compound & symmetry & system & theory & remark & result \\
\hline
HfZr2PdNiCuAl3 & Pm & - & BEEF-vdW & - & mean density of states in a window of roughly ±0.4 eV centred on E$_F$ 0.646 states/eV per atom; E$_{mix}$ (ref. Zr$_3$PdNiCuAl$_3$ and Hf$_3$PdNiCuAl$_3$, both P-6) -0.655 meV/atom \\
Ca$_2$CuO$_2$Cl$_2$ & I4/mmm, tetragonal & (100) slab, 5.7 Å film & DFT-r2SCAN & - & mean density of states in a window of roughly ±0.2 eV centred on E$_F$ 0.318 states/eV per atom \\
YTi$_6$Sn$_4$ & R-3m, rhombohedral & (10-11) slab, 14.5 Å film & DFT (LDA) & - & mean density of states in a window of roughly ±0.2 eV centred on E$_F$ 1.305 states/eV per atom \\
Zr$_4$NiAg & P4/mcc, tetragonal & - & PET-OMat-S (machine-learned potential) & - & lowest ω$_{opt}$(Γ) (< 0 if imaginary) 68.18 cm⁻¹ \\
BaLaCuS$_3$ & Pnma, orthorhombic & substitutional Cd impurity at the Cu site ($\mathrm{Cd_{Cu}}$), 1 in 8 & DFT-PBEsol & - & ΔE$_{sub}$ 1.00 eV \\
Mg$_3$RuPd$_2$Sn$_3$ & P-62m, hexagonal & - & vdW-DF2 & doubtful & mean density of states in a window of roughly ±0.2 eV centred on E$_F$ 0.491 states/eV per atom \\
ZnSnAsSb & Cc, monoclinic & (010) slab, 8.6 Å film & HISS+SOC & - & electron affinity 4.27 eV \\
MnPdPt4 & C2/m & - & BLYP & not the ground state & total magnetic moment per atom 0.71 μB/atom \\
Pd$_3$Ag$_2$Sn & P2/m, monoclinic & (001) slab, 6.9 Å film & DFT-r2SCAN & - & surface energy γ 0.99 J/m^2 \\
Ti$_4$Ta$_3$NbC$_8$ & P-1, triclinic & substitutional B impurity at the C site ($\mathrm{B_{C}}$) (site 4 of 4), 1 in 16 & DFT-HSE06 & doubtful: it includes the strain energy of another functional's geometry & ΔE$_{sub}$ 0.45 eV \\
Sc$_2$Ge$_2$Se$_5$ & Cm, monoclinic & (010) slab, 5.5 Å film & DFT (LDA) & doubtful: it includes the strain energy of another functional's geometry & surface energy γ 0.37 J/m^2 \\
Ta$_3$Mo & P2$_1$/m, monoclinic & (001) slab, 11.0 Å film & DFT-r2SCAN & - & mean density of states in a window of roughly ±0.2 eV centred on E$_F$ 0.886 states/eV per atom \\
A15 V$_3$Sb & - & substitutional Si impurity at the Sb site ($\mathrm{Si_{Sb}}$), 1 in 8 & r2SCAN+SOC & - & mean density of states in a window of roughly ±0.4 eV centred on E$_F$ 0.815 states/eV per atom \\
Rh$_3$CuAl$_4$ & Pmmm, orthorhombic & - & HISS & - & mean density of states in a window of roughly ±0.4 eV centred on E$_F$ 0.282 states/eV per atom \\
PdNi$_4$S$_8$ & F-43m, cubic & (001) slab, 4.7 Å film & PBEsol+DMFT & - & largest lasting magnetic moment of any d shell in the paramagnetic regime 0.065 μB; max. d-shell μ$_{inst}$ 1.100 μB \\
Co$_2$AlGe & Fm-3m, cubic & substitutional Ga impurity at the Al site ($\mathrm{Ga_{Al}}$), 1 in 8 & DFT-HSE06 & doubtful: it includes the strain energy of another functional's geometry & ΔE$_{sub}$ 0.86 eV \\